Calculated properties

## tetragonal ordered Sc₀.₇₅Al₀.₂₅N (space group I4/mmm, tetragonal), biaxially strained by -1% in the (001) plane
GGA-PBEsol results
energy relative to the unstrained cell: 3.220 meV/atom
mean in-plane stress, positive in tension: -4.742 GPa

## CrGa2O4 (space group P-3m1)
rVV10 results
formation energy: -1.8 eV/atom

## tetragonal Sc₃Pd₂Cu (space group P4/mmm, tetragonal)
HSE results
bulk modulus: 106 GPa

## AgPdAl2 (space group Fm-3m)
revTPSS results
formation energy: -0.5 eV/atom

## trigonal Sn₃WS₂Se₃ (space group P3m1, trigonal)
optB88-vdW results
volume: 25 Å³/atom

## CuPS3 (space group P42/mnm)
r²SCAN results
static dielectric constant: 8

## arsenopyrite-type FeSbS
PET-OMat-S (machine-learned potential) results
mean lattice thermal conductivity at 300 K: 15.67 W/(m K)
mean lattice thermal conductivity at 300 K with a single isotope of each element: 15.88 W/(m K)

## monoclinic BaCu₂SiSe₂Te₂ (space group C2, monoclinic)
r²SCAN results
formation energy: -0.7 eV/atom

## rhombohedral Ga₂Al₃N₃P₂ (space group R3m, rhombohedral), at 5 GPa
GGA-PBEsol results
lowest optical phonon at the zone centre (negative if imaginary): 57.86 cm⁻¹

## CuAu-ordered CuInS₂ (space group P4̄m2, tetragonal), biaxially strained by +3% in the (100) plane
TPSSh results
calculated band gap: 0.6 eV
expt.: unstrained CuInS2 (chalcopyrite, I-42d): band gap 1.54 eV (298 K)

## tetragonal TaMo₂WN₂ (space group P4mm, tetragonal)
r²SCAN results
lattice constant a: 3.060 Å
lattice constant c: 7.773 Å
density: 13.34 g/cm³
mean distance to the nearest neighbour: 2.163 Å
mean distance from W to its 5 nearest neighbours: 2.196 Å

## TiMo2Al2 (space group P4/mbm)
mBEEF results
calculated band gap: 0.0 eV

## cubic ScPdNiIn (space group F4̄3m, cubic)
GGA-PBEsol results
elastic Debye temperature: 311.6 K

## Na2TiO3 (space group Imm2)
GGA-PBEsol results
remark: without LO-TO splitting
highest zone-center phonon: 785 cm-1

## hexagonal Ni₃In₂Ge (space group P6/mmm, hexagonal), biaxially strained by -1.6% in the (112̄0) plane
HSE results
lowest optical phonon at the zone centre (negative if imaginary): -29.10 cm⁻¹

## tetragonal TaVCu₆Zn₄ (space group I4/mmm, tetragonal), +1.2% shear deformation between [110] and [001]
r²SCAN results
lowest optical phonon at the zone centre (negative if imaginary): 87.23 cm⁻¹

## NiFBr (space group P21/m)
BEEF-vdW results
magnetic moment: 0.7 μB/atom

## trigonal Ti₃S₃Se₂Te (space group P3m1, trigonal)
rVV10 results
lowest optical phonon at the zone centre (negative if imaginary): 22.03 cm⁻¹

## cubic YScCuAg (space group F4̄3m, cubic)
HSE results
density of states within about 0.2 eV of the Fermi level: 0.509 states/eV per atom
mean Fermi velocity: 5.870 10⁵ m/s

## orthorhombic Ta₂NbVN₄ (space group Pmm2, orthorhombic)
r²SCAN results
formation energy: -1.3 eV/atom

## orthorhombic BiMoN₃ (space group Cmcm, orthorhombic), -3% biaxial (001) strain at constant perpendicular cell length
HSE results
remark: without LO-TO splitting
highest zone-center phonon: 942 cm-1

## rhombohedral MgPbF₆ (space group R3̄, rhombohedral)
HSE results
calculated band gap: 5.4 eV

## tetragonal V₂Co₃ (space group I4/mmm, tetragonal)
r²SCAN results
density: 8.097 g/cm³
mean distance to the nearest neighbour: 2.464 Å
lattice constant a: 2.535 Å
lattice constant c: 17.79 Å
mean distance from the Co site to its 12 nearest neighbours: 2.516 Å

## MgPt5P (space group P4/mmm)
r²SCAN results
density of states within about 0.2 eV of the Fermi level: 0.403 states/eV per atom